Simulation summary

When AlPd2Cu in P4/mmm, no. 123 is calculated with PET-MAD-S 1.6 (machine-learned potential), the GH is 61.06 GPa, the VRH-averaged elastic modulus E is 160.7 GPa, the C11 is 221.9 GPa, the C12 is 95.99 GPa, the C13 is 126.7 GPa and the C33 is 169.2 GPa. We ran optB88-vdW on CdI2-type silicon(IV) sulfide in P-3m1, no. 164 and found that its GH is 32.75 GPa, its VRH-averaged elastic modulus E is 80.24 GPa, its C11 is 197.8 GPa, its C12 is 44.30 GPa and its C13 is 10.96 GPa. When MnAl2Ge in Cmcm, no. 63 is calculated with PET-OMat-S (machine-learned potential), the GH is 61.15 GPa, the VRH-averaged elastic modulus E is 156.6 GPa, the νH is 0.280, the polycrystalline P-wave velocity is 6.274 km s⁻¹, the polycrystalline transverse sound velocity is 3.466 km s⁻¹ and the Debye temperature ΘD from the average sound velocity is 468.3 K. When ZnInPSe in R3m is calculated with PBEsol, the GH is 29.60 GPa, the VRH-averaged elastic modulus E is 77.14 GPa, the C11 is 112.4 GPa, the C12 is 45.57 GPa and the C13 is 38.19 GPa. We ran EAM (force field) on Ni3Fe in Pmmm, no. 47 and found that its GH is 121.2 GPa, its VRH-averaged elastic modulus E is 312.9 GPa, its total-energy difference E − E_Pm-3m is 66.59 meV atom⁻¹, its νH is 0.290, its polycrystalline P-wave velocity is 6.696 km s⁻¹ and its polycrystalline transverse sound velocity is 3.640 km s⁻¹. We ran PET-OMat-S (machine-learned potential) on CdIrLi2 in I4/mmm, no. 139 and found that its GH is 32.49 GPa, its VRH-averaged elastic modulus E is 84.92 GPa, its C11 is 123.5 GPa, its C12 is 92.68 GPa, its C13 is 59.34 GPa and its C33 is 65.64 GPa. We ran PBEsol on barium molybdate(VI) in I41/amd, no. 141 and found that its GH is 15.04 GPa, its VRH-averaged elastic modulus E is 41.48 GPa, its C11 is 100.7 GPa, its C12 is 19.68 GPa and its C13 is 35.52 GPa. When Ti3Ru4Zn in R-3m, no. 166 is calculated with PET-OMat-S (machine-learned potential), the GH is 78.74 GPa, the VRH-averaged elastic modulus E is 208.3 GPa, the C11 is 303.1 GPa, the C12 is 145.0 GPa, the C13 is 141.4 GPa and the C33 is 300.2 GPa.